1. tetragonal Na5PS in P4/mmm: SOGGA elastic stiffness constant C33 43.34 GPa, elastic stiffness constant C44 26.05 GPa, Poisson's ratio ν_H in the Hill approximation 0.224, v_L (polycrystal) 5.326 km s⁻¹, transverse wave speed c_T in a polycrystalline solid 3.176 km s⁻¹, θ_D from elastic constants 375.4 K
2. tetragonal Ga3AgAs2S2 in P-4m2: GGA-PBEsol elastic stiffness constant C33 97.78 GPa, elastic stiffness constant C44 35.61 GPa, Poisson's ratio ν_H in the Hill approximation 0.311, v_L (polycrystal) 4.679 km s⁻¹, transverse wave speed c_T in a polycrystalline solid 2.453 km s⁻¹, θ_D from elastic constants 291.9 K
3. hexagonal InZr3 in P6_3/mmc: HSE03 elastic stiffness constant C33 200.3 GPa, elastic stiffness constant C44 47.30 GPa, Poisson's ratio ν_H in the Hill approximation 0.295, v_L (polycrystal) 4.787 km s⁻¹, transverse wave speed c_T in a polycrystalline solid 2.581 km s⁻¹, θ_D from elastic constants 304.1 K
4. tetragonal CaLiP in P4/nmm: GGA-PBEsol elastic stiffness constant C33 70.02 GPa, elastic stiffness constant C44 45.33 GPa, Poisson's ratio ν_H in the Hill approximation 0.195, v_L (polycrystal) 6.798 km s⁻¹, transverse wave speed c_T in a polycrystalline solid 4.182 km s⁻¹, θ_D from elastic constants 517.2 K
5. trigonal BiTa2K3O9 in P-3m1: GGA-PBEsol elastic stiffness constant C33 281.2 GPa, elastic stiffness constant C44 133.4 GPa, Poisson's ratio ν_H in the Hill approximation 0.233, v_L (polycrystal) 6.714 km s⁻¹, transverse wave speed c_T in a polycrystalline solid 3.962 km s⁻¹, θ_D from elastic constants 553.0 K
6. rhombohedral PbHgCl6 in R-3: GGA-PBEsol elastic stiffness constant C33 41.35 GPa, elastic stiffness constant C44 7.07 GPa, Poisson's ratio ν_H in the Hill approximation 0.344, v_L (polycrystal) 2.366 km s⁻¹, transverse wave speed c_T in a polycrystalline solid 1.155 km s⁻¹, θ_D from elastic constants 130.0 K
7. tetragonal ZnCs2F4 in I4/mmm: HSEsol+SOC elastic stiffness constant C33 50.03 GPa, elastic stiffness constant C44 9.65 GPa, Poisson's ratio ν_H in the Hill approximation 0.307, v_L (polycrystal) 3.273 km s⁻¹, transverse wave speed c_T in a polycrystalline solid 1.729 km s⁻¹, θ_D from elastic constants 218.2 K
8. tetragonal In2Ni2Sr in I4/mmm: GGA-PBEsol elastic stiffness constant C33 110.4 GPa, elastic stiffness constant C44 31.44 GPa, polarization-averaged intraband plasma energy 5.166 eV, in-plane Drude plasma frequency 5.380 eV, Drude ħω_p (c-axis component) 4.711 eV, direction-averaged resistivity scaling figure of merit (ρ_0λ) 10.80 10⁻¹⁶ Ω m²
9. trigonal Ga3PtSc2 in P3m1: HSE elastic stiffness constant C33 100.3 GPa, elastic stiffness constant C44 65.32 GPa, Poisson's ratio ν_H in the Hill approximation 0.292, v_L (polycrystal) 4.614 km s⁻¹, transverse wave speed c_T in a polycrystalline solid 2.501 km s⁻¹, θ_D from elastic constants 316.7 K
10. hexagonal Al2AgPdTi2 in P-6m2: GGA-PBEsol elastic stiffness constant C33 192.0 GPa, elastic stiffness constant C44 36.25 GPa, polarization-averaged intraband plasma energy 4.211 eV, in-plane Drude plasma frequency 2.392 eV, Drude ħω_p (c-axis component) 6.462 eV, direction-averaged resistivity scaling figure of merit (ρ_0λ) 10.43 10⁻¹⁶ Ω m²
11. tetragonal ordered CuIn0.5Al0.5Te2 in I-4: HSE12 elastic stiffness constant C33 70.21 GPa, elastic stiffness constant C44 32.09 GPa, Poisson's ratio ν_H in the Hill approximation 0.294, v_L (polycrystal) 3.820 km s⁻¹, transverse wave speed c_T in a polycrystalline solid 2.063 km s⁻¹, θ_D from elastic constants 223.1 K
12. SrFeIrP2 in I-4m2: GGA-PBEsol elastic stiffness constant C33 103.5 GPa, elastic stiffness constant C44 34.85 GPa, Poisson's ratio ν_H in the Hill approximation 0.269, v_L (polycrystal) 4.748 km s⁻¹, transverse wave speed c_T in a polycrystalline solid 2.668 km s⁻¹, θ_D from elastic constants 342.7 K
13. rhombohedral In3Ba2Ge in R-3m: HSE elastic stiffness constant C33 59.85 GPa, elastic stiffness constant C44 27.90 GPa, Poisson's ratio ν_H in the Hill approximation 0.212, v_L (polycrystal) 3.364 km s⁻¹, transverse wave speed c_T in a polycrystalline solid 2.034 km s⁻¹, θ_D from elastic constants 216.7 K
14. trigonal TaSnTiSe6 in P3m1: rVV10 elastic stiffness constant C33 45.04 GPa, elastic stiffness constant C44 10.43 GPa, Poisson's ratio ν_H in the Hill approximation 0.266
15. Ti4Nb3 in R-3m: GGA-PBEsol elastic stiffness constant C33 183.5 GPa, elastic stiffness constant C44 17.04 GPa, Poisson's ratio ν_H in the Hill approximation 0.412, v_L (polycrystal) 5.065 km s⁻¹, transverse wave speed c_T in a polycrystalline solid 1.959 km s⁻¹, θ_D from elastic constants 257.9 K
16. trigonal InZn3LaSr in P3m1: HSE elastic stiffness constant C33 53.44 GPa, elastic stiffness constant C44 18.96 GPa, Poisson's ratio ν_H in the Hill approximation 0.247, v_L (polycrystal) 3.634 km s⁻¹, transverse wave speed c_T in a polycrystalline solid 2.105 km s⁻¹, θ_D from elastic constants 234.0 K
17. In2GaN2As in P3m1: GGA-PBEsol elastic stiffness constant C33 186.5 GPa, elastic stiffness constant C44 33.93 GPa, Poisson's ratio ν_H in the Hill approximation 0.333, empirically predicted hardness H_V 5.843 GPa, v_L (polycrystal) 4.950 km s⁻¹, transverse wave speed c_T in a polycrystalline solid 2.475 km s⁻¹
18. Rb2CaMgSb2 in P-4m2: SOGGA elastic stiffness constant C33 32.18 GPa, elastic stiffness constant C44 8.23 GPa, Poisson's ratio ν_H in the Hill approximation 0.265, v_L (polycrystal) 3.181 km s⁻¹, transverse wave speed c_T in a polycrystalline solid 1.800 km s⁻¹, θ_D from elastic constants 180.5 K
19. trigonal Ag2LaSrGe2 in P-3m1: GGA-PBEsol (remark: doubtful: it relaxed to a cell whose proportions differ from the given one's by over 8%) elastic stiffness constant C33 62.35 GPa, elastic stiffness constant C44 32.05 GPa, Poisson's ratio ν_H in the Hill approximation 0.268, v_L (polycrystal) 3.902 km s⁻¹, transverse wave speed c_T in a polycrystalline solid 2.198 km s⁻¹, θ_D from elastic constants 253.1 K
20. tetragonal gallium orthovanadate in I4_1/a: HISS elastic stiffness constant C33 12.97 GPa, elastic stiffness constant C44 18.40 GPa, Poisson's ratio ν_H in the Hill approximation 0.234, v_L (polycrystal) 4.537 km s⁻¹, transverse wave speed c_T in a polycrystalline solid 2.674 km s⁻¹, θ_D from elastic constants 379.5 K
21. hexagonal Pt3Ta4 in P6/mmm: GGA-PBEsol elastic stiffness constant C33 518.7 GPa, elastic stiffness constant C44 105.6 GPa, Poisson's ratio ν_H in the Hill approximation 0.259, v_L (polycrystal) 5.025 km s⁻¹, transverse wave speed c_T in a polycrystalline solid 2.867 km s⁻¹, θ_D from elastic constants 372.5 K
22. Ca3Ga3Ge2SbO14 in P321: GGA-PBEsol elastic stiffness constant C33 222.8 GPa, elastic stiffness constant C44 30.82 GPa, Poisson's ratio ν_H in the Hill approximation 0.355, v_L (polycrystal) 5.713 km s⁻¹, transverse wave speed c_T in a polycrystalline solid 2.709 km s⁻¹, θ_D from elastic constants 389.7 K
23. CsGeSbCl6 in P312: GGA-PBEsol elastic stiffness constant C33 14.00 GPa, elastic stiffness constant C44 5.67 GPa, Poisson's ratio ν_H in the Hill approximation 0.374, v_L (polycrystal) 2.559 km s⁻¹, transverse wave speed c_T in a polycrystalline solid 1.147 km s⁻¹, θ_D from elastic constants 117.8 K
24. tetragonal WMoO5 in I4mm: HSE elastic stiffness constant C33 154.7 GPa, elastic stiffness constant C44 16.91 GPa, Poisson's ratio ν_H in the Hill approximation 0.350
25. tetragonal ScZn2LiSe4 in I-42m: HISS elastic stiffness constant C33 70.75 GPa, elastic stiffness constant C44 20.69 GPa, Poisson's ratio ν_H in the Hill approximation 0.343, v_L (polycrystal) 4.149 km s⁻¹, transverse wave speed c_T in a polycrystalline solid 2.028 km s⁻¹, θ_D from elastic constants 234.2 K
26. rhombohedral InTi2B6 in R-3m: HSE elastic stiffness constant C33 397.3 GPa, elastic stiffness constant C44 148.7 GPa, Poisson's ratio ν_H in the Hill approximation 0.188, v_L (polycrystal) 9.233 km s⁻¹, transverse wave speed c_T in a polycrystalline solid 5.724 km s⁻¹, θ_D from elastic constants 895.1 K
27. rhombohedral IrLiAs2O6 in R3: HSE (remark: doubtful: it relaxed to a cell whose proportions differ from the given one's by over 8%) elastic stiffness constant C33 6.49 GPa, elastic stiffness constant C44 6.99 GPa, highest phonon frequency at q = 0 for the cell used in the calculation 736.0 cm⁻¹, Poisson's ratio ν_H in the Hill approximation 0.235, v_L (polycrystal) 3.404 km s⁻¹, transverse wave speed c_T in a polycrystalline solid 2.003 km s⁻¹
28. hexagonal ZnZr6P2 in P-62m: GGA-PBEsol elastic stiffness constant C33 193.4 GPa, elastic stiffness constant C44 81.25 GPa, Poisson's ratio ν_H in the Hill approximation 0.286, v_L (polycrystal) 5.778 km s⁻¹, transverse wave speed c_T in a polycrystalline solid 3.164 km s⁻¹, θ_D from elastic constants 396.4 K
29. tetragonal Ga3Ni2Ru in P4/mmm: GGA-PBEsol elastic stiffness constant C33 302.3 GPa, elastic stiffness constant C44 88.57 GPa, Poisson's ratio ν_H in the Hill approximation 0.321, v_L (polycrystal) 5.542 km s⁻¹, transverse wave speed c_T in a polycrystalline solid 2.844 km s⁻¹, θ_D from elastic constants 409.6 K
30. tetragonal Sr3BaSb2O in I4mm: GGA-PBEsol elastic stiffness constant C33 60.21 GPa, elastic stiffness constant C44 21.38 GPa, Poisson's ratio ν_H in the Hill approximation 0.236, v_L (polycrystal) 3.852 km s⁻¹, transverse wave speed c_T in a polycrystalline solid 2.264 km s⁻¹, θ_D from elastic constants 237.9 K
31. trigonal Al9RhMo2 in P312: GGA-PBEsol elastic stiffness constant C33 264.1 GPa, elastic stiffness constant C44 91.15 GPa, Poisson's ratio ν_H in the Hill approximation 0.265, v_L (polycrystal) 7.000 km s⁻¹, transverse wave speed c_T in a polycrystalline solid 3.956 km s⁻¹, θ_D from elastic constants 532.7 K
32. Co2Zn2Si in P-3m1: GGA-PBEsol elastic stiffness constant C33 275.4 GPa, elastic stiffness constant C44 60.91 GPa, polarization-averaged intraband plasma energy 4.617 eV, in-plane Drude plasma frequency 5.165 eV, Drude ħω_p (c-axis component) 3.258 eV, direction-averaged resistivity scaling figure of merit (ρ_0λ) 12.10 10⁻¹⁶ Ω m²